r²SCAN run on Ti3N (space group P6222) finished: G-modulus = 109 GPa, Young's modulus E = 269 GPa
r²SCAN run on La₂Th₄O₁₁ (space group Cm, #8) finished: magnetization M = 0.00 Bohr magnetons per atom